When an O atom (bonded to 1 Si at 1.63 Å and 2 Zr at 2.20 to 2.26 Å; 4.5 Å from the defect's centre; 0.9 Å into the amorphous ZrO2 from the interface) at an O vacancy (charge 0; 3.1 Å into the amorphous SiO2 from the interface) in a stack of a-ZrO2/a-SiO2 stack is calculated with HSE06 ΔSCF (remark: atoms' shifts narrowly missed their lab check; one small model of the interface), the ΔBE(O 1s) vs. the interior mean of defect-free amorphous ZrO2 is 0.81 eV.

We ran r2SCAN ΔSCF on Sn on Hf's site next to Ti on Hf's site in monoclinic HfO2 in P21/c (charge 0, atom: O with 1 Sn at 2.02 Å, 1 Hf at 2.04 Å and 1 Ti at 2.05 Å, 2.0 Å from the defect) (remark: such values missed their lab check) and found that its O 1s binding energy shift with respect to the corresponding site in the pristine bulk is 0.05 eV, its ΔE_B(O 1s) relative to the perfect-crystal O site average is -0.19 eV, its O 1s initial-state CLS vs. the equivalent site in defect-free bulk is 0.28 eV and its final-state term of the O 1s CLS (referenced to the equivalent site in the defect-free bulk) is -0.23 eV.

When an O atom (of a hydroxyl; neighbours Ga at 1.88 Å (which has 4 O), In at 2.18 Å (6 O); H at 0.969 Å; 0.97 Å from the defect) at interstitial H (charge +1; as a hydroxyl; nearest metals Ga at 2.4 Å, In at 2.6 Å, Zn at 2.7 Å, Ga at 2.9 Å and Zn at 3.4 Å) in reduced-density amorphous InGaZnO4 (ρ = 5.24 g cm⁻³) is calculated with LAK ΔSCF on r2SCAN geometries (remark: a learned potential made the glass; without the cell's charged background, about 0.2 eV higher per unit of positive charge), the core-electron binding energy shift ΔCEBE of O 1s from the O mean in the defect-free film is 2.27 eV.

When an O atom (of a hydroxyl; neighbours Zn at 1.91 Å (which has 4 O), Zn at 1.99 Å (3 O); H at 0.969 Å; 0.97 Å from the defect) at interstitial H (charge -1; as a hydroxyl; nearest metals Zn at 2.5 Å, Zn at 2.6 Å, Zn at 3.0 Å, Ga at 3.0 Å and Zn at 3.2 Å) in amorphous Ga-Zn-O with Ga:Zn = 1:1 is calculated with LAK ΔSCF on r2SCAN geometries (remark: a learned potential made the glass; metals trap two of the electrons; without the cell's charged background, about 0.2 eV higher per unit of positive charge), the core-electron binding energy shift ΔCEBE of O 1s from the O mean in the defect-free film is 1.13 eV.

When an O atom (bonded to 1 Ga at 1.89 Å, 1 Zn at 2.07 Å and 1 In at 2.07 Å; 2.8 Å from the defect's centre; 2.5 Å into the amorphous InGaZnO4 from the interface) at an O vacancy with added N (charge -1; at the interface) in a stack of a-SiO2/a-InGaZnO4 stack is calculated with HSE06 ΔSCF (remark: atoms' shifts narrowly missed their lab check; one small model of the interface; includes a wider rearrangement of the stack), the defect-induced shift in the O 1s binding energy of the same atom is -0.46 eV.

We ran r2SCAN ΔSCF on an O atom (neighbours Ga at 1.84 Å (which has 4 O), Ga at 1.89 Å (4 O), In at 2.35 Å (6 O), In at 2.54 Å (3 O); 3.66 Å from the defect) at an O vacancy holding one H (charge -1; as H on metal; the missing O was bonded to 1 In and 3 Ga; nearest metals Ga at 1.7 Å, Ga at 1.9 Å, Ga at 2.2 Å, In at 2.5 Å and Ga at 3.4 Å) in amorphous In-Ga oxide (In:Ga = 1:2) (remark: not checked against measurements; a learned potential made the glass; it may ionize in a larger cell; metals trap two of the electrons, and in HSE06 such forms are almost never as stable as charge +1; without the cell's charged background, about 0.2 eV higher per unit of positive charge) and found that its core-electron binding energy shift ΔCEBE of O 1s from the O mean in the defect-free film is -0.14 eV.

When Au on Ga's site in β-Ga2O3 in C2/m (charge -2, on the Ga site with 6 O at 1.94 to 2.07 Å, atom: O with 2 Ga at 1.86 to 1.88 Å and 1 Au at 2.04 Å, 2.0 Å from the defect) is calculated with HSE06 ΔSCF on r2SCAN geometries (remark: such values missed their lab check), the O 1s binding energy shift with respect to the corresponding site in the pristine bulk is -0.97 eV and the ΔE_B(O 1s) relative to the perfect-crystal O site average is -1.20 eV.

We ran r2SCAN ΔSCF on an O atom (neighbours Zn at 2.01 Å (which has 4 O), Zn at 2.03 Å (5 O), Zn at 2.04 Å (3 O), Zn at 2.05 Å (5 O); 3.37 Å from the defect) at an O vacancy with one H 2.4 Å away (charge -1; as H on metal; the missing O was bonded to 1 In and 2 Zn; the metals nearest to the vacant site are Zn at 1.5 Å, Zn at 1.6 Å, In at 2.4 Å, Zn at 2.8 Å and Zn at 2.9 Å) in amorphous In-Ga-Zn-O (In:Ga:Zn = 5:1:6) (remark: not checked against measurements; a learned potential made the glass; it may ionize in a larger cell; metals trap two of the electrons, and in HSE06 such forms are almost never as stable as charge +1; without the cell's charged background, about 0.2 eV higher per unit of positive charge) and found that its core-electron binding energy shift ΔCEBE of O 1s from the O mean in the defect-free film is -0.55 eV.

We ran LAK ΔSCF on r2SCAN geometries on an O atom (neighbours Ga at 1.78 Å (which has 3 O), Zn at 1.94 Å (4 O), Zn at 2.05 Å (4 O); 2.56 Å from the defect) at an O vacancy (charge +2; the missing O was bonded to 1 Ga and 2 Zn; nearest metals Zn at 2.1 Å, Zn at 2.1 Å, Ga at 2.5 Å, Zn at 2.9 Å and Zn at 3.3 Å) in amorphous Ga-Zn oxide (Ga:Zn = 1:2) (remark: not checked against measurements; a learned potential made the glass; includes a lasting rearrangement of the glass; without the cell's charged background, about 0.2 eV higher per unit of positive charge) and found that its core-electron binding energy shift ΔCEBE of O 1s from the O mean in the defect-free film is 0.67 eV.

We ran HSE06 ΔSCF on r2SCAN geometries on an O atom (neighbours Ga at 1.90 Å (which has 4 O), Ga at 1.91 Å (5 O), In at 2.18 Å (5 O)) in amorphous In-Ga-Zn oxide (In:Ga:Zn = 1:4:1) (defect-free, quenched sample 5) (remark: not checked against measurements; a learned potential made the glass) and found that its core-electron binding energy shift ΔCEBE of O 1s from the O mean in the defect-free film is 0.29 eV.

When an O atom (neighbours In at 2.11 Å (which has 5 O), In at 2.17 Å (5 O), In at 2.17 Å (6 O), In at 2.18 Å (6 O)) in amorphous In-Ga-Zn-O (In:Ga:Zn = 10:1:1) (non-defective cell, melt-quench realization 6) is calculated with LAK ΔSCF on r2SCAN geometries (remark: not checked against measurements; a learned potential made the glass), the core-electron binding energy shift ΔCEBE of O 1s from the O mean in the defect-free film is 0.30 eV.

We ran LAK ΔSCF on r2SCAN geometries on an O atom (neighbours Zn at 1.96 Å (which has 4 O), In at 2.06 Å (5 O), Zn at 2.20 Å (4 O), In at 2.38 Å (6 O); 2.43 Å from the defect) at interstitial H (charge -1; as H on metal; nearest metals Zn at 1.7 Å, Zn at 2.0 Å, In at 2.0 Å, In at 2.8 Å and Zn at 3.3 Å) in amorphous In-Zn-O with In:Zn = 1:2 (remark: not checked against measurements; a learned potential made the glass; it may ionize in a larger cell; usually not the lowest form at this charge; without the cell's charged background, about 0.2 eV higher per unit of positive charge) and found that its core-electron binding energy shift ΔCEBE of O 1s from the O mean in the defect-free film is -0.14 eV.

We ran HSE06 ΔSCF on an O atom (bonded to 3 Hf at 2.02 to 2.09 Å; 2.5 Å from the defect's centre; 3.3 Å into the monoclinic HfO2 from the interface) at an O vacancy (charge -1; spin moment 1 μB; 2.5 Å into the monoclinic HfO2 from the interface) in a stack of monoclinic HfO2(001)/amorphous SiO2 stack (remark: atoms' shifts narrowly missed their lab check; one small model of the interface; the mean of any spin-split line) and found that its defect-induced shift in the O 1s binding energy of the same atom is -0.34 eV.

When an O atom (in CH3AlClO3; bonded to 2 O) of the adsorbed product of the step O-AlMeCl* + O3 → O-AlCl(CH2-OOOH)* (earlier: AlMe2Cl monomer binds at O-H and loses Me as CH4) on hydroxylated α-Al2O3 (0001) facet with bridge-bonded OH at a surface concentration of 15.3/nm² (0.73 nm⁻² coverage) is calculated with PBEsol ΔSCF on r2SCAN+rVV10 geometries (remark: not checked against measurements; the product may have lower forms; less sure, as electrons probably drifted into a level that the hole pulls down), the core-level shift of O 1s with respect to the O bonded to 2 O in gaseous O3 is -8.30 eV.

When an O atom (neighbours Ga at 1.93 Å (which has 5 O), In at 2.08 Å (5 O), Ga at 2.21 Å (4 O), In at 2.40 Å (6 O); 3.01 Å from the defect) at interstitial H (charge -1; as H on metal; nearest metals Ga at 1.6 Å, In at 2.1 Å, Ga at 3.0 Å, Ga at 3.1 Å and Ga at 3.4 Å) in amorphous In-Ga-O with In:Ga = 2:1 is calculated with HSE06 ΔSCF on r2SCAN geometries (remark: not checked against measurements; a learned potential made the glass; usually not the lowest form at this charge; without the cell's charged background, about 0.2 eV higher per unit of positive charge), the core-electron binding energy shift ΔCEBE of O 1s from the O mean in the defect-free film is -0.39 eV.

When an O atom (of a hydroxyl; neighbours In at 2.26 Å (which has 6 O), In at 2.30 Å (5 O), In at 2.33 Å (6 O); H at 1.007 Å; 1.01 Å from the defect) at interstitial H (charge +1; as a hydroxyl; nearest metals In at 2.6 Å, In at 2.7 Å, In at 2.8 Å, In at 2.9 Å and In at 3.0 Å) in amorphous In-Zn oxide (In:Zn = 5:1) is calculated with LAK ΔSCF on r2SCAN geometries (remark: a learned potential made the glass; without the cell's charged background, about 0.2 eV higher per unit of positive charge), the core-electron binding energy shift ΔCEBE of O 1s from the O mean in the defect-free film is 1.38 eV.

When an O atom (bonded to H and C; donating an H bond to O) of intact adsorbed EtCOOH on clean anatase TiO2(101) (0.86 nm⁻² coverage) is calculated with r2SCAN ΔSCF on r2SCAN+rVV10 geometries (remark: not checked against measurements), the core-level O 1s binding-energy shift (relative to O bonded to H and C in gaseous EtCOOH) is -1.05 eV, the initial-state part of the O 1s shift (relative to O bonded to H and C in gaseous EtCOOH) is 0.74 eV and the final-state (screening) part of the O 1s shift (relative to O bonded to H and C in gaseous EtCOOH) is -1.79 eV.

We ran HSE06 ΔSCF on r2SCAN geometries on the O atom (of those within 4 Å) whose 1s level changes most at an O vacancy holding one H (charge -1; with two electrons trapped on metals) in amorphous In-Zn oxide (In:Zn = 2:1) (remark: not checked against measurements; a learned potential made the glass; without the cell's charged background, about 0.2 eV higher per unit of positive charge; most sites may ionize in a larger cell; some sites aren't minima in HSE06; some sites include a lasting rearrangement of the glass; most sites are probably less stable than at charge +1) and found that its avg. ΔBE(O 1s) (22 sites, vs. mean O BE of the defect-free film) is -0.34 eV, its lowest of 22 site-resolved oxygen 1s binding-energy shifts, with the oxygen mean in the defect-free film taken as zero is -1.15 eV, its O 1s core-level binding energy shift relative to the O average in the defect-free film (maximum over 22 sites) is 0.21 eV, its average O 1s binding energy of the 4 sites bonded to 2 In and 1 Zn minus the average for O in the defect-free film is -0.85 eV, its mean O 1s core-level binding-energy shift over the 6 sites bonded to 3 In (relative to the O mean in the defect-free film) is -0.57 eV and its average O 1s binding energy of the 3 sites bonded to 3 In and 1 Zn minus the average for O in the defect-free film is 0.09 eV.

When an O atom (bonded to 2 Si at 1.59 Å with an angle of 164°; 5.7 Å from the defect's centre; 5.9 Å into the amorphous SiO2 from the other interface) at interstitial H (charge +1; 4.8 Å into the amorphous SiO2 from the interface) in a stack of SiO2/Si(001) under 1.5% biaxial compressive strain is calculated with r2SCAN ΔSCF on HSE06 geometries (remark: atoms' shifts narrowly missed their lab check; one small model of the interface), the defect-induced shift in the O 1s binding energy of the same atom is 0.57 eV.

We ran HSE06 ΔSCF on r2SCAN geometries on an O atom (neighbours Ga at 1.93 Å (which has 5 O), Ga at 1.95 Å (5 O), In at 2.08 Å (5 O), Ga at 2.29 Å (5 O); 2.43 Å from the defect) at interstitial H (charge -1; as H on metal; nearest metals Ga at 1.5 Å, In at 2.2 Å, Ga at 2.7 Å, Ga at 3.1 Å and Ga at 3.2 Å) in amorphous In-Ga-O with In:Ga = 1:5 (remark: not checked against measurements; a learned potential made the glass; usually not the lowest form at this charge; without the cell's charged background, about 0.2 eV higher per unit of positive charge) and found that its core-electron binding energy shift ΔCEBE of O 1s from the O mean in the defect-free film is -0.58 eV.

When an O atom (bonded to 2 Si at 1.61 to 1.62 Å with an angle of 157°; 3.3 Å from the defect's centre; 2.2 Å into the amorphous SiO2 from the interface at the C face (000-1) of 4H-SiC) at a C dangling bond (backed by three Si) with added Cl (charge 0; 0.1 Å into the 4H-SiC from the interface at the C face (000-1) of 4H-SiC) in a stack of SiO2/4H-SiC (polar faces) is calculated with PBEsol ΔSCF on HSE06 geometries (remark: atoms' shifts narrowly missed their lab check; one small model of the interface), the defect-induced shift in the O 1s binding energy of the same atom is -0.26 eV, the O 1s chemical shift due to initial-state effects, relative to the same atom in the defect-free system is -0.23 eV and the final-state component of the O 1s CLS vs. the same atom in the defect-free cell is -0.03 eV.

We ran r2SCAN ΔSCF on La on Zr's site next to Y on Zr's site in HfZrO4 in Pc (polar orthorhombic phase, Hf and Zr in alternate (001) planes, charge 0, atom: O with 1 O at 1.50 Å, 1 Hf at 2.13 Å, 1 Y at 2.16 Å and 1 La at 2.96 Å, 2.2 Å from the defect) (remark: such values missed their lab check; less sure, as charge may have moved towards the hole) and found that its O 1s binding energy shift with respect to the corresponding site in the pristine bulk is 2.72 eV, its ΔE_B(O 1s) relative to the perfect-crystal O site average is 2.50 eV and its final-state term of the O 1s CLS (referenced to the equivalent site in the defect-free bulk) is 0.09 eV.

We ran r2SCAN ΔSCF on HSE06 geometries on an O atom (bonded to 1 H at 0.97 Å and 3 Hf at 2.15 to 2.35 Å; bonded to the added H; 4.4 Å into the amorphous Hf0.5Zr0.5O2 from the interface) at interstitial H (charge +1; 4.6 Å into the amorphous Hf0.5Zr0.5O2 from the interface) in a stack of a-Hf0.5Zr0.5O2/a-SiO2 stack (remark: atoms' shifts narrowly missed their lab check; one small model of the interface) and found that its defect-induced shift in the O 1s binding energy of the same atom is 2.53 eV.

When an O atom (neighbours Zn at 1.94 Å (which has 4 O), Ga at 1.99 Å (4 O), In at 2.10 Å (4 O), Zn at 2.11 Å (5 O); 2.41 Å from the defect) at an O vacancy (charge +2; the missing O was bonded to 1 In, 1 Ga and 1 Zn; nearest metals Zn at 2.5 Å, In at 2.8 Å, Ga at 2.9 Å, Ga at 3.2 Å and Zn at 3.3 Å) in amorphous In-Ga-Zn-O (In:Ga:Zn = 1:2:1) is calculated with HSE06 ΔSCF on r2SCAN geometries (remark: not checked against measurements; a learned potential made the glass; without the cell's charged background, about 0.2 eV higher per unit of positive charge), the core-electron binding energy shift ΔCEBE of O 1s from the O mean in the defect-free film is 0.52 eV.

When an O atom (bonded to 1 Si at 1.56 Å and 1 Hf at 2.01 Å with an angle of 126°; 5.9 Å from the defect's centre; 0.1 Å into the amorphous HfO2 from the SiO2/HfO2 interface nearest the channel's upper face) at an O vacancy (charge 0; 0.9 Å into the amorphous SiO2 from the SiO2/HfO2 interface nearest the channel's upper face) in a stack of HfO2/SiO2 on Si(001) is calculated with PBEsol ΔSCF on HSE06 geometries (remark: atoms' shifts narrowly missed their lab check; one small model of the interface; includes a wider rearrangement of the stack; its carriers may lie in a trap of the stack's own; atoms move off their sites; a lower structure may be missing), the defect-induced shift in the O 1s binding energy of the same atom is 0.05 eV, the O 1s chemical shift due to initial-state effects, relative to the same atom in the defect-free system is 0.05 eV and the final-state component of the O 1s CLS vs. the same atom in the defect-free cell is 0.00 eV.

When an O atom (bonded to 2 Al at 1.80 to 1.87 Å and 1 Ga at 1.84 Å; 2.9 Å from the defect's centre; 0.7 Å into the amorphous Al2O3 from the interface at the Ga face (0001) of GaN) at an O vacancy with added 2 H (charge 0; 0.7 Å into the amorphous Al2O3 from the interface at the Ga face (0001) of GaN) in a stack of Al2O3-covered GaN(0001) is calculated with r2SCAN ΔSCF on HSE06 geometries (remark: atoms' shifts narrowly missed their lab check; one small model of the interface; the glass has partly ordered), the defect-induced shift in the O 1s binding energy of the same atom is 0.06 eV.

When an O atom (bonded to 2 Si at 1.62 to 1.63 Å with an angle of 130°; 6.2 Å into the amorphous SiO2 from the interface) in a stack of amorphous SiO2 on β-Ga2O3(001) is calculated with PBEsol ΔSCF on HSE06 geometries (remark: atoms' shifts narrowly missed their lab check; one small model of the interface; includes this model's interface dipole), the O 1s BE shift vs. the mean BE inside β-Ga2O3 is 0.82 eV, the initial-state part of the O 1s shift (relative to the mean line inside the β-Ga2O3) is -0.64 eV and the final-state (screening) part of the O 1s shift (relative to the mean line inside the β-Ga2O3) is 1.46 eV.

When an O atom (bonded to 3 Al at 1.79 to 1.86 Å; 2.5 Å from the defect's centre; 4.6 Å into the amorphous Al2O3 from the interface) at an O vacancy (charge 0; 3.3 Å into the amorphous Al2O3 from the interface) in a stack of amorphous Al2O3 on amorphous In3GaZn2O8 is calculated with PBEsol ΔSCF on HSE06 geometries (remark: atoms' shifts narrowly missed their lab check; one small model of the interface), the ΔBE(O 1s) vs. the interior mean of defect-free amorphous Al2O3 is -0.42 eV, the O 1s binding energy shift due to initial-state effects, relative to the line averaged over the interior of the amorphous Al2O3 before the defect is introduced is 0.10 eV and the final-state contribution to the O 1s core-level shift relative to the mean line inside defect-free amorphous Al2O3 is -0.52 eV.

We ran LAK ΔSCF on r2SCAN geometries on an O atom (neighbours Ga at 1.88 Å (which has 4 O), Ga at 1.90 Å (5 O), In at 2.41 Å (6 O), In at 2.43 Å (5 O); 2.47 Å from the defect) at interstitial H (charge -1; as H on metal; nearest metals In at 1.8 Å, Ga at 1.9 Å, Ga at 2.3 Å, In at 2.6 Å and Ga at 3.7 Å) in amorphous In-Ga-Zn oxide (In:Ga:Zn = 3:2:1) (remark: not checked against measurements; a learned potential made the glass; usually not the lowest form at this charge; includes a lasting rearrangement of the glass; without the cell's charged background, about 0.2 eV higher per unit of positive charge) and found that its core-electron binding energy shift ΔCEBE of O 1s from the O mean in the defect-free film is 0.18 eV.

We ran PBEsol ΔSCF on HSE06 geometries on an O atom (bonded to 3 Al at 1.75 to 2.01 Å; 3.2 Å from the defect's centre; 3.0 Å into the amorphous Al2O3 from the interface) at an O vacancy with added S (charge +2; 5.6 Å into the amorphous Al2O3 from the interface) in a stack of amorphous Al2O3 on amorphous InGaZnO4 (remark: atoms' shifts narrowly missed their lab check; one small model of the interface; includes a wider rearrangement of the stack) and found that its ΔBE(O 1s) vs. the interior mean of defect-free amorphous Al2O3 is 0.25 eV, its O 1s binding energy shift due to initial-state effects, relative to the line averaged over the interior of the amorphous Al2O3 before the defect is introduced is 0.36 eV and its final-state contribution to the O 1s core-level shift relative to the mean line inside defect-free amorphous Al2O3 is -0.11 eV.

We ran r2SCAN ΔSCF on an O atom (of a hydroxyl; neighbours Zn at 1.90 Å (which has 4 O), Zn at 2.06 Å (4 O), In at 2.32 Å (6 O); H at 1.008 Å; 1.01 Å from the defect) at interstitial H (charge +1; as a hydroxyl; nearest metals Zn at 2.4 Å, Zn at 2.6 Å, Zn at 2.8 Å, Ga at 2.9 Å and In at 3.0 Å) in amorphous In-Ga-Zn-O (In:Ga:Zn = 1:1:2) (remark: a learned potential made the glass; includes a lasting rearrangement of the glass; without the cell's charged background, about 0.2 eV higher per unit of positive charge) and found that its core-electron binding energy shift ΔCEBE of O 1s from the O mean in the defect-free film is 1.50 eV.

We ran HSE06 ΔSCF on r2SCAN geometries on an O atom (neighbours Ga at 1.84 Å (which has 4 O), Zn at 1.94 Å (4 O), In at 2.13 Å (5 O); 2.44 Å from the defect) at an O vacancy with one H 2.4 Å away (charge -1; as H on metal; the missing O was bonded to 2 In, 1 Ga and 1 Zn; the metals nearest to the vacant site are In at 1.5 Å, In at 1.8 Å, Zn at 2.6 Å, Ga at 2.9 Å and Zn at 3.7 Å) in amorphous In-Ga-Zn oxide (In:Ga:Zn = 5:1:3) (remark: not checked against measurements; a learned potential made the glass; it may ionize in a larger cell; metals trap two of the electrons, and in HSE06 such forms are almost never as stable as charge +1; without the cell's charged background, about 0.2 eV higher per unit of positive charge) and found that its core-electron binding energy shift ΔCEBE of O 1s from the O mean in the defect-free film is -0.38 eV.